Computed values

Crystal	Symmetry	System	Method	ΔE_sub [eV]
ScAlN2	P3m1	Se substituting for N (site 2 of 6), 1 in 18	GGA-PBEsol	3.5